Computed values

DFT-r2SCAN run on NdCuSb2 in P4/nmm finished: resistivity at 300 K (a) = 16 μΩ cm, resistivity at 300 K (c) = 160 μΩ cm